Calculated properties

formula & space group & system & method & remark & result \\
\hline
slab model of the orthorhombic Pca21 HfO$_2$ (001) surface (free-standing, 6 cation layers) & - & polar axis [001], substitutions of 2 Cl for one O, 1 per side per 26 Å², surfaces named by the polarization before relaxation & HSE06 on r²SCAN+rVV10 geometries & not checked against measurements; the film left that phase as it relaxed, and what it became depends on the search; rough, as the bare film leaves this phase & energy of the exchange reaction between the bare film and HCl, evolving H$_2$O, per O replaced by 2 Cl (negative if exothermic) -0.538 eV \\
V_O defect in amorphous Ga-Zn oxide, Ga/Zn = 2/1 & - & independent structural model 1 with 168 atoms & HSE06 (relaxed in HSE06) & a learned potential made the glass; not checked against measurements & long-range diffusion barrier relative to the most stable site, q = +2 2.06 eV \\
single Ir adatom at an A-type step on Ir(111) & - & - & transition-state theory on PBEsol with r²SCAN+rVV10's prefactor & the same calculation in r2SCAN+rVV10 missed its lab check on barriers & edge-diffusion jump rate per path along the base of the step at 25 °C 2.6e-09 s⁻¹; edge-diffusion jump rate per path along the base of the step at 100 °C 4.7e-05 s⁻¹; edge-diffusion jump rate per path along the base of the step at 250 °C 3.4 s⁻¹; edge-diffusion jump rate per path along the base of the step at 400 °C 1700 s⁻¹ \\
W_Al defect 4.2 Å beneath the Al/Ru-terminated (110) surface of RuAl & - & - & rev-vdW-DF2 & this method missed its lab check on pure metals & substitution energy E$_{sub}$ (W on the Al site, elemental solid reference states) 0.31 eV \\
gaseous MoO2(NH2NH)Br & - & - & ωB97X-D3(BJ) & - & dipole moment μ 6.14 D \\
amorphous Al2O3 with 7.2 OH per nm² & - & reaction O-H* + MoCl5 → O-MoCl4* + HCl at a full inhibitor layer of benzenethiol (bound by PhSH + OH* → C6H5S* + H2O; 2.7 per nm²), less one molecule per cell,, 1.11 nm² cell, gas at 10 Pa & transition-state theory on rev-vdW-DF2//r²SCAN+rVV10 & not checked against measurements; one patch of a glass that a learned potential made; the slab has a lower form; with estimated vibrations & log10 of the net turnover frequency in s⁻¹ at 250 °C, neglecting competing reactions -1.8; log10 of the net turnover frequency in s⁻¹ at 400 °C, neglecting competing reactions -1.9; log10 of the net turnover frequency in s⁻¹ at 550 °C, neglecting competing reactions -2.0 \\
beta-Si3N4 & P63/m & Ge on Si's site next to interstitial H, charge 0, spin 1/2, about Cs symmetry, nucleus: Ge with 3 N at 1.85 to 1.88 Å, part of the defect and with the most spin & r²SCAN on HSE06 geometries & this charge is never the stable one; the isotropic part lacks core polarization & isotropic ⁷³Ge hyperfine constant -542 MHz; ⁷³Ge anisotropic hf coupling A$_{aniso}$ (A∥ = A$_{iso}$ + 2A_aniso) -20.8 MHz \\
reaction 2 Co(iPr-dad)2(g) + SiCl4(g) → Co2Si(s) + 4 CH3CN(g) + 2 C2H4(g) + 10 C2H2(g) + 4 H2(g) + 4 HCl(g) + 4 NH3(g) & - & iPr-dad: 1,4-diisopropyl-1,4-diazabutadiene & optB88-vdW//rev-vdW-DF2 & this method missed its lab check, putting depositions too far uphill & ΔE$_{elec}$ of reaction 32.82 eV; Gibbs free energy of reaction at 200 °C and 1 bar partial pressure of each gas 11.17 eV; Gibbs free energy of reaction at 300 °C and 1 bar partial pressure of each gas 7.27 eV; Gibbs free energy of reaction at 400 °C and 1 bar partial pressure of each gas 3.36 eV \\